Simulation summary

Task: estimate the spin-polarized r²SCAN+rVV10 on geometries relaxed without spin result for a shorted capacitor of polar (Pca21) Hf0.5Zr0.5O2 (001) between Ti-ended TiN(111) electrodes (8 cation planes thick, ordered alloy, rock-salt TiN strained to fit the film, abrupt single-domain model, polarization counted from cubic fluorite, with Mo in place of the metal of the electrode's first plane at its top interface, at the top electrode) (remark: the same calculation in r2SCAN+rVV10 missed its lab check; includes any change in the interface's bonding).
Answer: change in the electron barrier on polarization switching (pointing away from the electrode minus toward it) -0.60 eV